DFT results

| Formula | Space group | Case | Theory | Remark | Result |
|---|---|---|---|---|---|
| an extra K atom in amorphous Ta75Si25 | - | relaxed from the largest voids, mean over sites | r²SCAN | not checked against measurements; a learned potential made the glass | solution energy (against bulk K) 6.31 eV |
| orthorhombic SnCuCa | Imm2 | at the r2SCAN equilibrium geometry, lattice constants ordered a < c < b | HSE06 + Boltzmann transport with a constant relaxation time | the same calculation in r2SCAN missed its lab check on Hall coefficients for a constant mean free path; so anisotropic that a polycrystal's value can lie far from the mean | ordinary weak-field Hall coefficient at 295 K (negative if electron-like) (field along a) 6.64 ×10⁻¹⁰ m³/C; ordinary weak-field Hall coefficient at 295 K (negative if electron-like) (field along b) 12.9 ×10⁻¹⁰ m³/C; ordinary weak-field Hall coefficient at 295 K (negative if electron-like) (field along c) 5.13 ×10⁻¹⁰ m³/C; ordinary weak-field Hall coefficient at 295 K (negative if electron-like) (averaged over directions) 8.23 ×10⁻¹⁰ m³/C |